| crystal | space group | theory | remark | ΔEf [eV/atom] |
|---|---|---|---|---|
| cubic CO₂ | Fm-3m, No. 225 | r²SCAN | - | 2.49 |
| rhombohedral As₂GaAl₂N₅ | R3m, No. 160 | LDA | - | -0.47 |
| triclinic In₂Al₂As₃P | P1, No. 1 | r²SCAN+rVV10 | doubtful: it includes the strain energy of another functional's geometry | -0.48 |
| trigonal Sc₂GaN₃ | P-3m1, No. 164 | LAK | doubtful: it includes the strain energy of another functional's geometry | -1.42 |
| cubic K₂NaGaCl₆ | Fm-3m, No. 225 | GGA-PBEsol | - | -1.65 |
| orthorhombic Pb₂SnCrS₆ | Amm2, No. 38 | MACE-MPA-0 (machine-learned potential) | - | -0.37 |
| cubic Cs₂IBr | Fm-3m, No. 225 | GGA-PBEsol | - | -1.78 |
| tetragonal WSe₃ | P4/nmm, No. 129 | r²SCAN | doubtful: it includes the strain energy of another functional's geometry | 0.14 |
| Ti3Mo3Al2C4 | P3m1 | GGA-PBE | - | -0.50 |
| BaNbIr6Si4 | P6/mmm | GGA-PBEsol | - | -0.43 |
| Mg6SnO7 | R-3m | GGA-PBEsol | - | -2.44 |
| rhombohedral CoNiSi₂P₂ | R3m, No. 160 | LDA | - | -0.31 |
| trigonal Mg₂CdPAs | P3m1, No. 156 | GGA-PBE | - | -0.43 |
| GeSi8C | Imm2 | PBE+D3(BJ) | doubtful: it includes the strain energy of another functional's geometry | 0.18 |
| LaGdV2O6 | P4/mmm | GGA-PBE | not the ground state | -2.79 |
| rhombohedral Na₂TaNbO₆ | R-3, No. 148 | MS2 | - | -2.63 |
| triclinic LuAgNb₄O₁₂ | P-1, No. 2 | GGA-PBEsol | - | -2.56 |
| monoclinic Sc₄InB₂N₇ | Cm, No. 8 | GGA-PBE | - | -0.96 |
| monoclinic MgMn₉Zn₂O₁₆ | C2, No. 5 | PBE+U | - | -2.09 |
| trigonal La₂YLuO₆ | P3m1, No. 156 | revTPSS | doubtful: it includes the strain energy of another functional's geometry | -3.47 |
| tetragonal TaO₂ | I4₁/amd, No. 141 | SCAN | doubtful: it includes the strain energy of another functional's geometry | -2.77 |
| Rb2In2V2O7 | P-31m | PBE+U | - | -2.10 |
| tetragonal AgTlS₂ | I-4m2, No. 119 | r²SCAN | - | 0.05 |
| rhombohedral NiRhCo₂ | R-3m, No. 166 | GGA-PBE | - | 0.07 |
| cubic Sc₃LaN | Pm-3m, No. 221 | LDA | - | -0.67 |
| rhombohedral InSc₂AlS₆ | R3, No. 146 | MACE-MPA-0 (machine-learned potential) | - | -1.30 |
| Ce2TiO6 | P-3m1 | MACE-MPA-0+D3(BJ) (machine-learned potential) | - | -3.39 |
| hexagonal SnGe | P6₃/mmc, No. 194 | AM05 | doubtful: it relaxed to a cell whose proportions differ from the given one's by over 8% | 0.17 |
| Al4PAs3 | Cm | SevenNet-l3i5 (machine-learned potential) | - | -0.53 |
| rhombohedral PbHgSeTe | R3m, No. 160 | PBE+D3(BJ) | - | -0.09 |
| TaCrAlC | P63mc | GGA-PBE | - | -0.33 |
| tetragonal RbMgScN₂ | P-4m2, No. 115 | LDA | - | -1.06 |